When thermal ALD of Ru on Ru(0001) from RuOF4, then N2H4 (doses: 10 Pa for 2 s then 100 Pa for 10 s, with 5 s purges) is calculated with a mean-field microkinetic model on rev-vdW-DF2 (worse than guessing on published processes) (remark: this model missed its lab check; no growth of Ru, with solid RuO2 favoured; that may be false, as this functional puts deposition too far uphill; not yet steady; the outcome rests on a by-product's vapour pressure, which is very unsure), the net Ru growth per cycle (100 °C) is 0.025 atoms/nm².
When RuSi growth by thermal ALD on CsCl-type RuSi(110) with Ru/Si termination (RuH2(PF3)4 pulsed first, SiHCl3 second, H2 third) (doses: 10 Pa for 2 s then 100 Pa for 10 s then 100 Pa for 10 s, with 5 s purges) is calculated with a mean-field microkinetic model on optB88-vdW//rev-vdW-DF2 (worse than guessing on published processes) (remark: this model missed its lab check; growth from the precursor alone may be false; some by-products' volatility is assumed; unlimited, CVD-like growth from an endless supply of gas, off the film's composition, with solid RuP2 favoured), the net Ru growth per cycle (200 °C) is 1.3 atoms/nm² and the net Si growth per cycle (200 °C) is 1.9 atoms/nm².